When the surface reaction CCHCHCHCH(C)O(ads) + O(ads) → CCHCCHCH(C)O(ads) + OH(ads) on Ru(10-15) is calculated with RPBE//rev-vdW-DF2 (remark: a much lower path may exist), the energy barrier measured from the isolated adsorbed reactants is 2.22 eV.

When the reaction CH2C(C)CH* + O* → CHC(C)CH* + OH* on Mo(111) is calculated with RPBE//rev-vdW-DF2, the energy barrier measured from the isolated adsorbed reactants is 1.33 eV.